rev-vdW-DF2 gives ordered SnS₀.₂₅Se₀.₂₅Te₀.₅ (P2/m, No. 10) ((001) plane strained biaxially by +1.5%) a strain energy of 2.403 meV atom⁻¹ and an average in-plane normal stress (+ tensile, − compressive) of 0.881 GPa.

GGA-PBEsol predicts that the Ce-Pd-Ga compound CePdGa₆ (P4/mmm, No. 123) ((100) plane strained biaxially by -2%) has a strain energy of 6.754 meV atom⁻¹ and an average in-plane normal stress (+ tensile, − compressive) of -3.094 GPa.

MACE-MPA-0 (machine-learned potential) predicts that ordered Sn₀.₅Ge₀.₅ (Pm, No. 6) (+1.12% [010]/[001] shear strain) has a strain energy of 0.181 meV atom⁻¹ and a shear component of the stress tensor of 0.180 GPa.

GGA-PBE predicts that 4H-Ge ((0001) plane strained biaxially by -3%) has a strain energy of 21.59 meV atom⁻¹ and an average in-plane normal stress (+ tensile, − compressive) of -5.126 GPa.

MACE-MPA-0 (machine-learned potential) gives the In-Sn compound InSn (P6₃/mmc, No. 194) ((112̄0) plane strained biaxially by -0.5%) a strain energy of 0.085 meV atom⁻¹ and an average in-plane normal stress (+ tensile, − compressive) of -0.094 GPa.

GGA-PBE predicts that the Cu-Sn compound CuSn₄ (Ccce, No. 68) ((001) plane strained biaxially by +2%) has a strain energy of 4.993 meV atom⁻¹ and an average in-plane normal stress (+ tensile, − compressive) of 1.518 GPa.

SevenNet-0+D3(BJ) (machine-learned potential) predicts that ordered MoSe₁.₂₅Te₀.₇₅ (Pm, No. 6) (under biaxial strain of -1.5% in the (001) plane, other dimensions fixed) has a strain energy of 5.907 meV atom⁻¹ and an average in-plane normal stress (+ tensile, − compressive) of -2.952 GPa.

rigid-ion Morse (force field) gives barium lithium scandium oxide (Ba₂LiScO₄) (P4/mmm, No. 123) ((001) plane strained biaxially by +0.5%) a strain energy of 0.405 meV atom⁻¹ and an average in-plane normal stress (+ tensile, − compressive) of 0.710 GPa.

r²SCAN predicts that ordered CdTe₀.₇₅Se₀.₂₅ (P4̄3m, No. 215) ((111) plane strained biaxially by +3%) has a strain energy of 12.81 meV atom⁻¹ and an average in-plane normal stress (+ tensile, − compressive) of 2.103 GPa.

GFN1-xTB (tight binding) predicts that the Li-Ag compound LiAg₇ (Fm3̄m, No. 225) (+0.8% strain applied along the [110] axis) has a strain energy of 0.197 meV atom⁻¹ and a σ_uniaxial (tensile > 0) of 0.433 GPa.

PET-OMat-S (machine-learned potential) predicts that a sheet of WMoO6 (+1.5% biaxial strain in its plane) has a strain energy of 5.811 meV atom⁻¹ and an avg. in-plane σ_2D (tension > 0) of 3.318 N/m.

SevenNet-l3i5 (machine-learned potential) predicts that Al₃PAsSb (Cm, No. 8) ((001) plane strained biaxially by +1.5%) has a strain energy of 3.380 meV atom⁻¹ and an average in-plane normal stress (+ tensile, − compressive) of 1.447 GPa.

SevenNet-0 (machine-learned potential) predicts that ordered Sc₀.₅Al₀.₅N (I4₁/amd, No. 141) (under biaxial strain of +1.6% in the (001) plane, other dimensions fixed) has a strain energy of 8.223 meV atom⁻¹ and an average in-plane normal stress (+ tensile, − compressive) of 7.700 GPa.

GFN1-xTB (tight binding) predicts that GaAlP2 (P3m1) (+3% uniaxial strain along [0001], other dimensions held) has a strain energy of 8.467 meV atom⁻¹ and a σ_uniaxial (tensile > 0) of 3.997 GPa.

GGA-PBEsol predicts that Cs4RhCuC4 (P-3m1) (+1.5% biaxial strain in the (11-20) plane) has a strain energy of 4.980 meV atom⁻¹ and an average in-plane normal stress (+ tensile, − compressive) of 1.889 GPa.

EAM (force field) predicts that the Fe-Co-Ni compound Fe₇Co₅Ni₂ (P2/m, No. 10) (+1% strain applied along the [001] axis) has a strain energy of 0.262 meV atom⁻¹ and a σ_uniaxial (tensile > 0) of 0.738 GPa.

GGA-PBE gives cubic BaZrO₃ (Pm3̄m, No. 221) ((111) plane strained biaxially by -1%) a strain energy of 2.975 meV atom⁻¹ and an average in-plane normal stress (+ tensile, − compressive) of -2.940 GPa.

GGA-PBE predicts that an atomically thin sheet of BiIn₂SbTe₆ (uniaxial strain ε_xx = +2%, x ∥ shortest lattice vector) has a strain energy of 1.056 meV atom⁻¹ and a 2D uniaxial stress σ (positive in tension) of 0.553 N/m.

MACE-MPA-0+D3(BJ) (machine-learned potential) predicts that a sheet of MgZnPI (+2% uniaxial strain in its plane, at right angles to a shortest lattice vector) has a strain energy of 1.420 meV atom⁻¹ and a 2D uniaxial stress σ (positive in tension) of 0.822 N/m.

GGA-PBEsol gives anatase-type SnO₂ (I4₁/amd, No. 141) ((100) plane strained biaxially by -4.5%) a strain energy of 61.26 meV atom⁻¹ and an average in-plane normal stress (+ tensile, − compressive) of -16.81 GPa.

GFN1-xTB (tight binding) predicts that rock-salt InN (+1.5% [001] uniaxial strain, lateral dimensions fixed) has a strain energy of 3.019 meV atom⁻¹ and a σ_uniaxial (tensile > 0) of 4.081 GPa.

GGA-PBEsol predicts that ordered Mg₀.₅Cd₀.₂₅Zn₀.₂₅O (P4/mmm, No. 123) ((110) plane strained biaxially by +1%) has a strain energy of 1.809 meV atom⁻¹ and an average in-plane normal stress (+ tensile, − compressive) of 2.915 GPa.

MACE-MPA-0 (machine-learned potential) gives platinum indium arsenide (Pt₅InAs) (P4/mmm, No. 123) ((100) plane strained biaxially by +3%) a strain energy of 14.94 meV atom⁻¹ and an average in-plane normal stress (+ tensile, − compressive) of 4.399 GPa.

GGA-PBE predicts that bismuth chloride (BiCl₃) (Pm3̄m, No. 221) ((001) plane strained biaxially by -1%) has a strain energy of 2.468 meV atom⁻¹ and an average in-plane normal stress (+ tensile, − compressive) of -0.985 GPa.

Stillinger-Weber (force field) predicts that ordered Cd₀.₅Zn₀.₅S (Cm, No. 8) (+0.5% strain applied along the [001] axis) has a strain energy of 0.159 meV atom⁻¹ and a σ_uniaxial (tensile > 0) of 0.443 GPa.

MACE-MPA-0 (machine-learned potential) gives ordered Ta₃Ge₀.₅Si₀.₅ (Pm3̄, No. 200) ((001) plane strained biaxially by +2%) a strain energy of 15.26 meV atom⁻¹ and an average in-plane normal stress (+ tensile, − compressive) of 6.942 GPa.

MACE-MPA-0 (machine-learned potential) predicts that HfV₅CN₅ (P3m1, No. 156) ((0001) plane strained biaxially by -1.2%) has a strain energy of 3.233 meV atom⁻¹ and an average in-plane normal stress (+ tensile, − compressive) of -4.593 GPa.

SevenNet-0+D3(BJ) (machine-learned potential) predicts that ordered In₀.₅Ga₀.₅YN₂ (P4̄2m, No. 111) (under biaxial strain of +1.5% in the (100) plane, other dimensions fixed) has a strain energy of 5.278 meV atom⁻¹ and an average in-plane normal stress (+ tensile, − compressive) of 3.427 GPa.

GGA-PBEsol gives ordered CdS₀.₅Se₀.₅ (P4̄m2, No. 115) (+1.2% [100]/[001] shear strain) a strain energy of 0.279 meV atom⁻¹ and a shear component of the stress tensor of 0.288 GPa.

PET-OMat-S (machine-learned potential) predicts that an atomically thin sheet of GeSc₂Te₄ (uniaxial strain ε_xx = +1.6%, x ∥ shortest lattice vector) has a strain energy of 1.317 meV atom⁻¹ and a 2D uniaxial stress σ (positive in tension) of 1.208 N/m.

PET-OMat-S (machine-learned potential) predicts that indium gallium aluminum nitride (InGaAlN₃) (Imm2, No. 44) ((001) plane strained biaxially by +3.6%) has a strain energy of 19.59 meV atom⁻¹ and an average in-plane normal stress (+ tensile, − compressive) of 6.645 GPa.

CHGNet 0.3.0 (machine-learned potential) predicts that β-CoAl ((001) plane strained biaxially by -1%) has a strain energy of 1.415 meV atom⁻¹ and an average in-plane normal stress (+ tensile, − compressive) of -2.097 GPa.